Computed values

Task: estimate the DFT (PBEsol) result for Ga2AlAsSb2 (P3m1) (remark: doubtful).
Answer: shear modulus (Hill average) 27.89 GPa, Young's modulus (Hill average) 71.76 GPa, elastic constant C11 93.00 GPa, elastic constant C12 44.08 GPa, elastic constant C13 29.27 GPa and elastic constant C33 113.2 GPa

Q: What does DFT (PBEsol) give for In3Ga3P4Sb2 (P3m1)?
A: The volume is 25.5 Å³ per atom.

Task: estimate the PBE0@PBE result for α-ditin pyrophosphate (P2_1/c) (+1.5% biaxial strain in the (001) plane).
Answer: computed band gap 5.06 eV

Task: estimate the DFT (PBE) result for GeSe2 (germanium(IV) selenide) (Fdd2) (+1.5% biaxial strain in the (001) plane).
Answer: volume 33.9 Å³ per atom